Computed values

amorphous Si₃N₄ with surface densities of 4.3 NH₂ and 4.3 NH per nm², TiI4 adsorbed, 1.16 nm² supercell by transition-state theory on r2SCAN+rVV10 (remark: not checked against measurements; one patch of a glass that a learned potential made; the slab has a lower form) -> Arrhenius activation energy of molecular desorption (250 °C) 1.17 eV, log10 of the prefactor of molecular desorption in s⁻¹ (250 °C) 17.9, log10 of the rate constant of molecular desorption in s⁻¹ (150 °C) 3.9, log10 of the rate constant of molecular desorption in s⁻¹ (250 °C) 6.6, log10 of the rate constant of molecular desorption in s⁻¹ (350 °C) 8.4, log10 of the rate constant of molecular desorption in s⁻¹ (450 °C) 9.7
non-crystalline SiO₂ with 4.1 surface OH groups per square nanometer, tetraisopropoxohafnium adsorbed, 1.45 nm² supercell by transition-state theory on r2SCAN+rVV10 (remark: not checked against measurements; one patch of a glass that a learned potential made; the slab has a lower form) -> Arrhenius activation energy of molecular desorption (250 °C) 1.64 eV, log10 of the prefactor of molecular desorption in s⁻¹ (250 °C) 21.3, log10 of the rate constant of molecular desorption in s⁻¹ (150 °C) 1.7, log10 of the rate constant of molecular desorption in s⁻¹ (250 °C) 5.5, log10 of the rate constant of molecular desorption in s⁻¹ (350 °C) 8.0, log10 of the rate constant of molecular desorption in s⁻¹ (450 °C) 9.8
non-crystalline HfO₂ with 6.7 surface OH groups per square nanometer, (tert-butyl)(dimethylamino)dimethylsilane adsorbed, 1.19 nm² supercell by transition-state theory on ωB97M-V//r2SCAN+rVV10 (remark: not checked against measurements; one patch of a glass that a learned potential made) -> Arrhenius activation energy of molecular desorption (250 °C) 1.11 eV, log10 of the rate constant of molecular desorption in s⁻¹ (150 °C) 6.0, log10 of the rate constant of molecular desorption in s⁻¹ (250 °C) 8.6, log10 of the rate constant of molecular desorption in s⁻¹ (350 °C) 10.3, log10 of the rate constant of molecular desorption in s⁻¹ (450 °C) 11.5
amorphous MoO₃ with 4.1 OH/nm² (model of the native oxide on Mo), (benzene)(1,3-cyclohexadiene)ruthenium adsorbed, 1.46 nm² supercell by transition-state theory on optB88-vdW//r2SCAN+rVV10 (remark: not checked against measurements; one patch of a glass that a learned potential made) -> Arrhenius activation energy of molecular desorption (250 °C) 1.75 eV, log10 of the rate constant of molecular desorption in s⁻¹ (150 °C) -2.5, log10 of the rate constant of molecular desorption in s⁻¹ (250 °C) 1.5, log10 of the rate constant of molecular desorption in s⁻¹ (350 °C) 4.2, log10 of the rate constant of molecular desorption in s⁻¹ (450 °C) 6.1
pristine W(110), (cyclopentadienyl)tris(dimethylamido)hafnium adsorbed on a full inhibitor layer of (dimethylamino)trimethylsilane (bound by SiMe3(NMe2) → SiC5H14N* + ½ H2; 2.0 per nm²), less one molecule per cell,, 1.48 nm² supercell by transition-state theory on r2SCAN+rVV10 (remark: not checked against measurements; with estimated vibrations) -> Arrhenius activation energy of molecular desorption (250 °C) 2.27 eV, log10 of the prefactor of molecular desorption in s⁻¹ (250 °C) 24.0, log10 of the rate constant of molecular desorption in s⁻¹ (150 °C) -3.1, log10 of the rate constant of molecular desorption in s⁻¹ (250 °C) 2.1, log10 of the rate constant of molecular desorption in s⁻¹ (350 °C) 5.6
pristine Ru(0001), (cyclopentadienyl)tris(dimethylamido)hafnium adsorbed on a full inhibitor layer of pivalic acid (bound by tBuCOOH → C5H9O2* + ½ H2; 3.8 per nm²), less one molecule per cell,, 1.57 nm² supercell by transition-state theory on r2SCAN+rVV10 (remark: not checked against measurements; with estimated vibrations) -> Arrhenius activation energy of molecular desorption (250 °C) 0.64 eV, log10 of the prefactor of molecular desorption in s⁻¹ (250 °C) 19.1, log10 of the rate constant of molecular desorption in s⁻¹ (150 °C) 11.5, log10 of the rate constant of molecular desorption in s⁻¹ (250 °C) 13.0
non-crystalline TiO₂ with 4.1 surface OH groups per square nanometer, H2O adsorbed on a full inhibitor layer of aniline (bound by aniline + OH* → C6H6N* + H2O; 2.7 per nm²), 1.46 nm² supercell by transition-state theory on r2SCAN+rVV10 (remark: this method missed its lab check on layers' densities and losses; one patch of a glass that a learned potential made) -> Arrhenius activation energy of molecular desorption (250 °C) 0.63 eV, log10 of the prefactor of molecular desorption in s⁻¹ (250 °C) 16.2, log10 of the rate constant of molecular desorption in s⁻¹ (150 °C) 8.6, log10 of the rate constant of molecular desorption in s⁻¹ (250 °C) 10.1, log10 of the rate constant of molecular desorption in s⁻¹ (350 °C) 11.0, log10 of the rate constant of molecular desorption in s⁻¹ (450 °C) 11.7
pristine TiN(100), tricarbonyl(cycloheptatriene)molybdenum adsorbed on a full inhibitor layer of butanal (bound by butanal → C4H7O* + ½ H2; 5.6 per nm²), less one molecule per cell,, 1.78 nm² supercell by transition-state theory on r2SCAN+rVV10 (remark: not checked against measurements; with estimated vibrations) -> Arrhenius activation energy of molecular desorption (250 °C) 0.55 eV, log10 of the prefactor of molecular desorption in s⁻¹ (250 °C) 17.9, log10 of the rate constant of molecular desorption in s⁻¹ (150 °C) 11.3, log10 of the rate constant of molecular desorption in s⁻¹ (250 °C) 12.6
hydroxylated monoclinic ZrO2(-111), with 4.5 bridging OH per nm², MoO2Cl2 adsorbed on a full inhibitor layer of acetylacetone (enol) (bound by Hacac + OH* → C5H7O2* + H2O; 3.0 per nm²), less one molecule per cell,, 1.33 nm² cell by transition-state theory on HSE06-D3(BJ)//r2SCAN+rVV10 (remark: not checked against measurements; the reference layer relaxed to a lower form; with estimated vibrations) -> Arrhenius activation energy of molecular desorption (400 °C) 1.60 eV, log10 of the rate constant of molecular desorption in s⁻¹ (250 °C) 3.3, log10 of the rate constant of molecular desorption in s⁻¹ (400 °C) 6.7, log10 of the rate constant of molecular desorption in s⁻¹ (550 °C) 8.9
pristine Mo(110), MoO2Cl2 adsorbed on a full inhibitor layer of 3-hexyne (bound by hexyne → C6H9* + ½ H2; 3.3 per nm²), 1.54 nm² supercell by transition-state theory on r2SCAN+rVV10 (remark: not checked against measurements; the adsorbed precursor is ionized, so this holds only at about one per cell; with estimated vibrations) -> Arrhenius activation energy of molecular desorption (400 °C) 0.53 eV, log10 of the prefactor of molecular desorption in s⁻¹ (400 °C) 16.4, log10 of the rate constant of molecular desorption in s⁻¹ (250 °C) 11.3, log10 of the rate constant of molecular desorption in s⁻¹ (400 °C) 12.4, log10 of the rate constant of molecular desorption in s⁻¹ (550 °C) 13.1
pristine Cu(111), 1,2,4-triazole adsorbed, 0.88 nm² supercell by transition-state theory on rev-vdW-DF2//r2SCAN+rVV10 (remark: this method missed its lab check on desorption) -> Arrhenius activation energy of molecular desorption (250 °C) 0.65 eV, log10 of the rate constant of molecular desorption in s⁻¹ (150 °C) 8.7, log10 of the rate constant of molecular desorption in s⁻¹ (250 °C) 10.2, log10 of the rate constant of molecular desorption in s⁻¹ (350 °C) 11.2, log10 of the rate constant of molecular desorption in s⁻¹ (450 °C) 11.9
non-crystalline Al₂O₃ with 7.2 surface OH groups per square nanometer, 2,2,6,6-tetramethyl-3,5-heptanedione (enol) adsorbed, 2.22 nm² supercell by transition-state theory on optB88-vdW//r2SCAN+rVV10 (remark: not checked against measurements; one patch of a glass that a learned potential made; the slab has a lower form) -> Arrhenius activation energy of molecular desorption (250 °C) 1.50 eV, log10 of the rate constant of molecular desorption in s⁻¹ (150 °C) 1.0, log10 of the rate constant of molecular desorption in s⁻¹ (250 °C) 4.4, log10 of the rate constant of molecular desorption in s⁻¹ (350 °C) 6.7, log10 of the rate constant of molecular desorption in s⁻¹ (450 °C) 8.3